According to DFT (r2SCAN), a Ga atom (bonded to 4 O; 3.15 Å from the defect) at interstitial H (charge -1; as a hydroxyl; nearest metals Zn at 2.4 Å, Zn at 2.5 Å, In at 2.7 Å, In at 2.8 Å and Ga at 3.2 Å) in amorphous InGaZnO₄ quenched at 270 K/ps (remark: not checked against measurements; a learned potential made the glass; metals trap two of the electrons, and in HSE06 such forms are almost never as stable as charge +1; without the cell's charged background, about 0.2 eV higher per unit of positive charge; with the core hole its sign may differ) has a Ga 1s BE shift (initial state only) vs. mean Ga BE of the defect-free film of -0.37 eV and a defect-induced initial-state shift in the Ga 1s binding energy of the same atom of -0.09 eV.